Computed values

InBN2 in P-4m2 | PBEsol | directionally averaged hole effective mass (harmonic mean): 0.294 m0 | Voigt–Reuss–Hill shear modulus: 114.5 GPa | Young's modulus E in the Hill approximation: 292.7 GPa | elastic constant C11: 400.1 GPa | elastic constant C12: 73.56 GPa